DFT results

Within RPBE//r2SCAN+rVV10, the reaction O-H* + Ni(dmap)2 → O-Ni(dmap)* + Hdmap (first ligand exchange; dmap = 1-dimethylamino-2-propoxo) on SiO2(101) surface (α-cristobalite) bearing 4.9 OH/nm² as single silanols (1.63 nm² surface cell) (remark: not checked against measurements) is found to have a precursor-state adsorption energy before reaction (negative = bound) of -0.23 eV, an E(separated products) − E(separated reactants) of 0.28 eV, an overall reaction energy at the best site found, separated reactants to separated products of 0.38 eV, an energy of reaction from isolated reactants to adsorbed products, before any product desorbs of 0.52 eV and a desorption energy E_des (gaseous product) of -0.24 eV.

The reaction SbH3(g) → SbH2* + H* (dissociative adsorption) at the two atoms of one dimer (bare Ge and bare Ge) on clean Ge(001) 2×1 (2.56 nm² surface cell) was studied in rev-vdW-DF2//r2SCAN+rVV10 (remark: not checked against measurements), where its precursor-state adsorption energy before reaction (negative = bound) equals -0.63 eV and its energy of reaction, from isolated reactants to product equals -1.59 eV.